First-principles data

Task: estimate the r²SCAN result for K2CdSnI6 (R3, #146) (-2% biaxial strain in the (0001) plane).
Answer: effective mass of electrons 0.36 m_0